Calculated properties

compound  symmetry  case  functional  d$_{NN}$(Pt–Te) at q = +2 [Å]  distance of the Pt atom from the lattice site, charge +2 [Å]  d$_{NN}$(Pt–Te) at q = +1 [Å]  distance of the Pt atom from the lattice site, charge +1 [Å]  d$_{NN}$(Pt–Te) at q = -1 [Å]  distance of the Pt atom from the lattice site, charge -1 [Å]
cubic Mg$_{3}$CdTe$_{4}$  P$\bar{4}$3m, no. 215  Pt$_\text{Mg}$ defect, an ordered alloy  DD-RSH-CAM  2.57  0.13  2.59  0.27  2.69  0.01